Q: What does HSE06 give for an O vacancy with added 2 H near the interface of orthorhombic HfO2(100) on amorphous SiO2 (0.7 Å into the orthorhombic HfO2 from interface 1) (remark: one site in one model; this method missed its lab check)?
A: The isotropic Hf-177 hyperfine coupling constant of the atom with the largest spin density, charge state +1 is 220.2 MHz.

Q: What does HSE06 give for interstitial H atom in the vicinity of the a-HfO2/a-Al2O3 interface (on the a-HfO2 side, 2.7 Å from interface 1, bonds: 1 O at charge +1, 2 Hf at charge -1) (remark: one site in one model; the H stays a proton, with its electrons on the stack's own atoms; this method missed its lab check)?
A: The isotropic Hf-177 hyperfine coupling constant of the atom with the largest spin density, charge state 0 is 145.0 MHz.